DFT results

evGW@r2SCAN gives BaTa2As2O11 (space group R-3m, rhombohedral) (+2.4% biaxial strain parallel to (11-20)) a calculated smallest direct gap of 5.618 eV. SevenNet-0 (machine-learned potential) gives ordered HgSe0.8Te0.2 (space group R3m, rhombohedral) ([0001] axis strained uniaxially by -2.4%) a volume of 31.8 Å³/atom. HSE06 predicts that HfTi2N2 (space group Immm, orthorhombic) has a density of electronic states g(E) within roughly 0.2 eV on either side of the Fermi level of 0.272 states/eV per atom. SCAN gives ordered YSb0.2As0.8 (space group Immm, orthorhombic) a density of electronic states g(E) within roughly 0.2 eV on either side of the Fermi level of 0.093 states/eV per atom. r2SCAN predicts that Zr2CTe (space group P6_3/mmc, hexagonal) has an electron-phonon resistivity at 300 K of 17.8 μΩ-cm. BEEF-vdW predicts that KGaSi (space group P63/mmc) has a bulk modulus B of 32 GPa. r2SCAN+D3(BJ)-ATM gives ordered Hf2Ge0.5Si0.5 (space group I422, tetragonal) an E_form of -0.77 eV per atom. LDA gives Cu7In (space group Fm-3m, cubic) a volume of 12.1 Å³/atom. DSH gives AlSiTe3 (space group C2/m, monoclinic) a calculated smallest direct gap of 1.889 eV. r2SCAN gives Zr2NiSi2 (space group Immm, orthorhombic) a lowest ω_opt(Γ) (< 0 if imaginary) of 146.2 cm-1. r2SCAN predicts that RhNiAl2 (space group Fm-3m, cubic) has a volume of 12.6 Å³/atom. CAM-B3LYP predicts that AuTlBr4 (space group C2/m) (-2.25% biaxial strain in the (010) plane, other dimensions held) has a calculated smallest direct gap of 4.165 eV. PET-OMat-S (machine-learned potential) gives Fe2AlGe (space group P4/mmm, tetragonal) an E_form of -0.21 eV per atom. HSE06 gives LaInSiGe (space group P3m1, trigonal) a density of electronic states g(E) within roughly 0.4 eV on either side of the Fermi level of 0.268 states/eV per atom, an ω_max(Γ) of the simulation cell of 298.5 cm-1 and a mixing enthalpy with respect to P-3m1 LaInSi2 and P-3m1 LaInGe2 of 5.569 meV/atom. r2SCAN gives Pd5AuCu2 (space group I4/mmm, tetragonal) a volume of 14.5 Å³/atom. r2SCAN gives Sn3Ge2Si (space group Imm2, orthorhombic) (remark: doubtful: the gap is so narrow that the bands may be crossed or inverted) a calculated smallest direct gap of 0.069 eV. LDA predicts that Cd2HgS2Te (space group P3m1, trigonal) has a volume of 27.0 Å³/atom. AM05 predicts that TaWCo4 (space group Cmmm) (on the lattice of TaWMo4) has a magnetization M of 0.30 μB/atom. PBEsol gives MgSc2HfO6 (space group R-3, rhombohedral) a GH of 72.51 GPa, a modulus of elasticity (Hill average) of 181.8 GPa, a single-crystal elastic constant C11 of 344.0 GPa, a single-crystal elastic constant C12 of 118.9 GPa and a single-crystal elastic constant C13 of 43.09 GPa. r2SCAN+D3(BJ)-ATM gives HfPt2Au (space group I4/mmm, tetragonal) (+1% biaxial strain parallel to (001)) a calculated bandgap energy of 0.00 eV. PBEsol predicts that AgPbBr3 (space group Pm, monoclinic) (remark: doubtful) has a hole eff. mass (directional harmonic avg.) of 0.949 m0. PBEsol predicts that HgInPTe (space group R3m, rhombohedral) ((10-10) in-plane biaxial strain of +3%, no out-of-plane cell relaxation) (remark: without LO-TO splitting) has a highest Γ-point phonon frequency of 270 cm-1. PBEsol predicts that WCo2B4 (space group Immm, orthorhombic) (remark: without LO-TO splitting) has a highest Γ-point phonon frequency of 832 cm-1. MACE-MPA-0 (machine-learned potential) predicts that CuAlSnSe4 (space group I-4) has a volume of 25.7 Å³/atom. HSE06 gives SiGe (space group Fmmm) (at 1 GPa) a calculated smallest direct gap of 0.746 eV. HSE06 predicts that CaFe2S4 (space group I4/m) has a mass density of 2.807 g/cm3, a mean nearest-neighbour (NN) spacing of 2.346 angstrom, a unit-cell parameter a of 7.561 angstrom, a c-axis length of 5.796 angstrom and an avg. NN distance at the Ca site (12 neighbors) of 3.642 angstrom. PBEsol gives Ca2Sn2SiP (space group P4mm, tetragonal) (remark: without LO-TO splitting) a highest Γ-point phonon frequency of 335 cm-1. MACE-MPA-0 (machine-learned potential) predicts that CdHg2Zn2S5 (space group I-4m2) has a GH of 20.06 GPa, a modulus of elasticity (Hill average) of 53.81 GPa, a single-crystal elastic constant C11 of 90.50 GPa, a single-crystal elastic constant C12 of 27.75 GPa, a single-crystal elastic constant C13 of 49.65 GPa and a single-crystal elastic constant C33 of 74.68 GPa. PET-MAD-S 1.6 (machine-learned potential) predicts that ordered InAs0.75P0.25 (space group Cm, monoclinic) has an E_form of -0.37 eV per atom. PBEsol predicts that ScTiZn4Al2 (space group P4/mmm, tetragonal) has an E_form of -0.19 eV per atom. PBEsol gives Ga3AlN4 (space group P-43m) a calculated bandgap energy of 2.30 eV. Experiment gives Al0.25Ga0.75N (alloy, amorphous) an optical gap of 4.1 eV (film, from transmission cutoff near 300 nm, UV-visible transmission). PBEsol predicts that CaMg2NBi (space group P4/mmm, tetragonal) (remark: doubtful: the cell and its end members may not have kept one structure) has a mixing enthalpy with respect to Pm-3m Ca3NBi and Pm-3m Mg3NBi of 9.514 meV/atom.